Computed values

compound & system & functional & remark & ground-state partial charge on Cu from Bader analysis [e] & final-state Bader charge of Cu, including the core-hole charge [e] \\
\hline
bare Cu(111) & surface Cu atom (bonded to 9 Cu, and to Ge of the adsorbate; level with the adsorbate-free surface's top heavy atom; one of 3 alike) beside reacted GeH2 (split into Ge (on Cu) and 2 × H (on Cu)), coverage 1.14 per nm² & r2SCAN on r2SCAN+rVV10 geometries & other products may be lower & -0.10 & 0.39 \\